First-principles data

## O impurity at the (11-22) symmetric tilt boundary with [1-100] tilt axis in hexagonal close-packed Ru, most stable site, one solute atom per 0.95 nm²
r2SCAN meta-GGA results
distance from the O solute to the nearest Ru atom: 1.96 angstrom
Bader charge of the O solute: -1.03 e
V_Voronoi of the O solute: 9.9 Å3